DFT results

We ran r²SCAN+D3(BJ) on iodine(I) chloride (ICl) [P2_1/c, No. 14] (remark: without LO-TO splitting) and found that its highest zone-center phonon is 327 cm⁻¹.
When Sn2SiGe2 [R3m] (at 4 GPa) is calculated with vdW-DF3-opt1, the density of states within about 0.2 eV of the Fermi level is 0.117 states/eV per atom.